{"compound": "Ir3O8Rh", "space_group": "Cmmm, No. 65", "system": "+1% equibiaxial strain in (001)", "method": "DFT-LDA", "distance from O to its farthest first-shell neighbor [Å]": 1.985, "lattice strain Δd/d0 of the (001) planes [%]": -0.671}